Computed values

interstitial O near the SiO₂/Al₀.₂₅Ga₀.₇₅N interfaces on both polar faces, 5.1 Å into the Al0.25Ga0.75N from interface 2, the N face, (000-1), of Al0.25Ga0.75N against SiO2, bonded to 2 Al + 2 Ga at charge +2, bonded to 3 Al at charge -2; TASK (remark: one site in one model; not converged with the cell's size; the same calculation in HSE06 missed its lab check); transition level above valence band of Al0.25Ga0.75N (0/-2): 2.17 eV
chlorine substituting for oxygen in amorphous gallium zinc oxide with Ga:Zn = 2:1, O site originally coordinated by two Ga (1.82, 1.84 Å) and one Zn (1.95 Å), Fermi level at the CBM, referenced to ½Cl₂ and ½O₂; HSE06 (relaxed in HSE06) (remark: a learned potential made the glass; not checked against measurements; one site in one model); formation energy (charge +1): 2.68 eV
amorphous Ga-Zn oxide (Ga:Zn = 1:2), Ga atom (bonded to 4 O at 1.78 to 1.89 Å), defect-free, quenched sample 5; r²SCAN with semicore states (remark: such values missed their lab check; a learned potential made the glass); quadrupole coupling C_Q of ⁷¹Ga: 28.3 MHz
hydroxylated monoclinic HfO2(-111), with 2.3 terminal OH and 2.3 bridging OH per nm², band of the Hf-O stretch of OH bonded to Hf (one mode per cell) at the reacting site before the step O-H* + TaCl5 → O-TaCl4* + HCl, 1.3 nm² cell; PBEsol (remark: not checked against measurements; less sure, as it couples to atoms that were held; rough, from few k-points); infrared intensity (per cell, summed over both in-plane directions): 28 km/mol
gaseous Ni(MeCp)(OH), name: hydroxo(methylcyclopentadienyl)nickel; G0W0@ωB97X-D3(BJ)//ωB97X-D3(BJ) (remark: not checked against measurements); binding energy of occupied level 19 (counted from the highest, with levels of like energy grouped): 14.1 eV; binding energy of occupied level 20 (counted from the highest, with levels of like energy grouped): 14.6 eV; binding energy of occupied level 21 (counted from the highest, with levels of like energy grouped): 14.9 eV; binding energy of occupied level 22 (counted from the highest, with levels of like energy grouped): 14.9 eV; binding energy of occupied level 23 (counted from the highest, with levels of like energy grouped): 15.6 eV; binding energy of occupied level 24 (counted from the highest, with levels of like energy grouped): 15.8 eV
bixbyite In2O3 [Ia-3], C on O's site next to Sn on In's site, charge 0, spin 1/2, on the In site with 6 O at a mean 2.18 Å, about C1 symmetry, nucleus: In with 5 O at 2.14 to 2.43 Å and 1 C at 2.18 Å, 2.18 Å from the atom with the most spin; HSE06 (remark: the isotropic part lacks core polarization); principal ¹¹⁵In hyperfine value (smallest in size): -220 MHz; principal ¹¹⁵In hyperfine value (middle in size): -230 MHz; principal ¹¹⁵In hyperfine value (largest in size): -236 MHz
gas-phase dissociation MoCl4(NMe2)⁺ → MoCl4 + NMe2⁺ (rearranged); ωB97M-V//ωB97X-D3(BJ) (remark: not checked against measurements; the ion is at best metastable); dissociation energy at 0 K: -1.14 eV
gas-phase protolysis Pt(CH3)2(cod) + (CH3)2NNH2 → Pt(CH3N(CH3)NH)(CH3)(cod) + CH4, cod: 1,5-cyclooctadiene; ωB97X-D3(BJ); Pt-N distance (new bond in the first product): 1.97 Å; Pt-N Mayer bond order (new bond in the first product): 0.82; Hirshfeld charge on the Pt in the first product: 0.41 e; H-C distance (new bond in the second product): 1.10 Å; H-C Mayer bond order (new bond in the second product): 1.00
amorphous ternary oxide containing indium and gallium in a mole ratio of 3 to 1, O atom (bonded to 4 In at 2.08 to 2.52 Å), pristine, quenched model 7; r²SCAN with semicore states (remark: such values missed their lab check; a learned potential made the glass); quadrupole coupling C_Q of ¹⁷O: 3.37 MHz
amorphous InGaZnO_x (In/Ga/Zn molar ratio 3/2/1), O atom (bonded to 1 In, 1 Ga and 2 Zn at 1.91 to 2.22 Å), pristine, quenched model 4; LAK on r²SCAN geometries (remark: such values missed their lab check; a learned potential made the glass); quadrupole coupling C_Q of ¹⁷O: 3.51 MHz
bare Co(0001) substrate, ordered monolayer of the phosphonic acid C11H26NO3P (R-PO(OH)2 → RPO3H* + ½ H2, R = 11-aminoundecyl), packing density 4.76 molecules/nm², 1 per supercell; optB88-vdW on rev-vdW-DF2 geometries (remark: not checked against measurements; uncertain by about 0.2 μB); change in the ferromagnetic slab's spin moment on coating: 0.0 μB per molecule
all-amorphous HfO₂-on-In₂O₃ stack, O vacancy with added S (charge +2; 2.6 Å into the amorphous HfO2 from the interface; nearest its centre are S at 0.0 Å, O at 1.6 Å and In at 2.7 Å) in a stack; PBEsol on HSE06 geometries (remark: atoms' shifts narrowly missed their lab check; one small model of the interface; includes a wider rearrangement of the stack); initial-state Hf 4f binding-energy shift caused by the defect (one atom 3.2 Å from the defect's centre): 0.45 eV; initial-state Hf 4f binding-energy shift caused by the defect (one atom 3.3 Å from the defect's centre): 0.33 eV; initial-state O 1s binding-energy shift caused by the defect (one atom 3.4 Å from the defect's centre, the lower in value of 2 sorts there): 0.11 eV; initial-state O 1s binding-energy shift caused by the defect (one atom 3.4 Å from the defect's centre, the higher in value of 2 sorts there): 0.62 eV
amorphous In-Ga-Zn oxide (In:Ga:Zn = 2:1:2), O atom (bonded to 2 In and 2 Ga at 1.88 to 2.25 Å), defect-free, quenched sample 7; r²SCAN with semicore states (remark: such values missed their lab check; a learned potential made the glass); quadrupole coupling C_Q of ¹⁷O: -2.00 MHz
hydroxylated α-phase Al₂O₃ (11̄02) bearing 4.1/nm² terminal OH and 4.1/nm² bridging OH, ordered monolayer of the aminosilane C14H16F17NSi (O-H* + R-SiMe2(NMe2) → O-SiMe2R* + HNMe2, R = 1H,1H,2H,2H-perfluorodecyl); rev-vdW-DF2 (remark: this kind of calculation missed its lab check); packing density with the lowest energy per molecule (out of 2.05 and 2.74): 2.05 molecules/nm²
initial complex formed between InCl₃ and CH₃SH in the gas phase before protolytic cleavage to In(CH₃S)Cl₂ and HCl, spin-zero state; PW6B95-D3(BJ)//ωB97X-D3(BJ) (remark: not checked against measurements); enthalpy at 298 K relative to the separated reactants: -83.7 kJ/mol
α-cristobalite SiO₂(101) surface with 4.9 single silanol groups per nm², band of the Si-O stretch of OH bonded to Si (the higher in wavenumber of 2 such; one mode per cell) at the reacting site before the step O-Hf(C5H5)(NMe2)2* → O-HfH(C5H5)(NMe2)* + MeN=CH2 (earlier: HfCp(NMe2)3 binds at O-H and loses NMe2 as HNMe2), lateral cell size 1.6 nm²; PBEsol (remark: such values missed their lab check in r2SCAN+rVV10); harmonic wavenumber: 981 cm-1